Simulation summary

When AlGeI (space group Cmcm) is calculated with HSE, the theoretical bandgap is 1.0 eV. When Cr₂Cs₃NaO₈ (space group P-3m1, trigonal) is calculated with r²SCAN, the theoretical bandgap is 3.3 eV.